DFT results

Formula; Case; Functional; Remark; Result
amorphous indium gallium oxide with an atomic In:Ga ratio of 2:1; "In atom (bonded to 5 O; to 6 O without the defect; 2.37 Å from the defect) at an O vacancy (charge +2; the missing O was bonded to 4 In; nearest metals In at 2.2 Å, In at 2.4 Å, In at 2.6 Å, In at 2.7 Å and In at 3.5 Å)"; r2SCAN meta-GGA; "not checked against measurements; a learned potential made the glass; without the cell's charged background, about 0.2 eV higher per unit of positive charge; with the core hole its sign may differ"; "initial-state In 1s core-level shift (CLS) from the mean In binding energy in the defect-free film 0.91 eV; initial-state In 1s core-level binding energy shift relative to the same atom in the defect-free structure 0.29 eV"
amorphous In-Ga-Zn oxide (In:Ga:Zn = 4:2:3); "In atom (bonded to 5 O; 3.67 Å from the defect) at an O vacancy with one H 3.5 Å away (charge -1; as H on metal; the missing O was bonded to 3 In and 1 Zn; the metals nearest to the vacant site are In at 1.9 Å, In at 2.2 Å, In at 2.2 Å, In at 2.4 Å and Zn at 2.9 Å)"; r2SCAN meta-GGA; "not checked against measurements; a learned potential made the glass; it may ionize in a larger cell; metals trap two of the electrons, and in HSE06 such forms are almost never as stable as charge +1; without the cell's charged background, about 0.2 eV higher per unit of positive charge; with the core hole its sign may differ"; "initial-state In 1s core-level shift (CLS) from the mean In binding energy in the defect-free film -0.18 eV; initial-state In 1s core-level binding energy shift relative to the same atom in the defect-free structure -0.14 eV"
amorphous InGaZnO4 (cooled at 3 K/ps); "In atom (bonded to 5 O; to 6 O without the defect; 3.65 Å from the defect) at an O vacancy with one H 2.2 Å away (charge -1; as H on metal; the missing O was bonded to 1 In, 1 Ga and 2 Zn; the metals nearest to the vacant site are Ga at 1.7 Å, Zn at 1.8 Å, Zn at 2.3 Å, In at 2.4 Å and Zn at 2.9 Å)"; r2SCAN meta-GGA; "not checked against measurements; a learned potential made the glass; metals trap two of the electrons, and in HSE06 such forms are almost never as stable as charge +1; without the cell's charged background, about 0.2 eV higher per unit of positive charge; with the core hole its sign may differ"; "initial-state In 1s core-level shift (CLS) from the mean In binding energy in the defect-free film 0.29 eV; initial-state In 1s core-level binding energy shift relative to the same atom in the defect-free structure -0.08 eV"
amorphous indium zinc oxide with an atomic In:Zn ratio of 5:1; "In atom (bonded to 6 O; 3.46 Å from the defect) at an O vacancy holding one H (charge +1; as H on metal; the missing O was bonded to 4 In; nearest metals In at 2.0 Å, In at 2.3 Å, In at 2.5 Å, In at 2.9 Å and Zn at 3.4 Å)"; r2SCAN meta-GGA; "not checked against measurements; a learned potential made the glass; without the cell's charged background, about 0.2 eV higher per unit of positive charge; with the core hole its sign may differ"; "initial-state In 1s core-level shift (CLS) from the mean In binding energy in the defect-free film 0.17 eV; initial-state In 1s core-level binding energy shift relative to the same atom in the defect-free structure -0.04 eV"
amorphous indium zinc oxide with an atomic In:Zn ratio of 1:5; "In atom (neighbours O at 2.13, 2.14, 2.15, 2.16, 2.21 and 2.29 Å; nearest metal Zn at 3.04 Å), defect-free, quenched sample 5"; r2SCAN meta-GGA; "not checked against measurements; a learned potential made the glass"; initial-state In 1s core-level shift (CLS) from the mean In binding energy in the defect-free film -0.42 eV
amorphous indium zinc oxide with an atomic In:Zn ratio of 2:1; "In atom (bonded to 5 O; 2.88 Å from the defect) at an O vacancy holding two H (charge +2; as one H on metal and a hydroxyl; the missing O was bonded to 4 In; nearest metals In at 1.9 Å, In at 2.0 Å, In at 2.4 Å, In at 2.6 Å and In at 3.3 Å)"; r2SCAN meta-GGA; "not checked against measurements; a learned potential made the glass; includes a lasting rearrangement of the glass; without the cell's charged background, about 0.2 eV higher per unit of positive charge; with the core hole its sign may differ"; "initial-state In 1s core-level shift (CLS) from the mean In binding energy in the defect-free film 0.47 eV; initial-state In 1s core-level binding energy shift relative to the same atom in the defect-free structure 0.12 eV"
a-InGaZnO (In:Ga:Zn = 3:2:1); "In atom (bonded to 5 O; to 6 O without the defect; 3.45 Å from the defect) at an O vacancy with one H 6.8 Å away (charge +1; as H on metal; the missing O was bonded to 2 In, 1 Ga and 1 Zn; the metals nearest to the vacant site are Zn at 1.9 Å, In at 1.9 Å, Ga at 2.3 Å, In at 2.5 Å and In at 3.4 Å)"; r2SCAN meta-GGA; "not checked against measurements; a learned potential made the glass; includes a lasting rearrangement of the glass; without the cell's charged background, about 0.2 eV higher per unit of positive charge; with the core hole its sign may differ"; "initial-state In 1s core-level shift (CLS) from the mean In binding energy in the defect-free film 0.24 eV; initial-state In 1s core-level binding energy shift relative to the same atom in the defect-free structure 0.01 eV"
amorphous In-Zn oxide (In:Zn = 1:1); "In atom (bonded to 5 O; 3.45 Å from the defect) at an O vacancy holding one H (charge +1; as H on metal; the missing O was bonded to 1 In and 2 Zn; nearest metals Zn at 1.8 Å, Zn at 1.9 Å, In at 2.4 Å, In at 3.4 Å and Zn at 3.5 Å)"; r2SCAN meta-GGA; "not checked against measurements; a learned potential made the glass; without the cell's charged background, about 0.2 eV higher per unit of positive charge; with the core hole its sign may differ"; "initial-state In 1s core-level shift (CLS) from the mean In binding energy in the defect-free film 0.10 eV; initial-state In 1s core-level binding energy shift relative to the same atom in the defect-free structure 0.07 eV"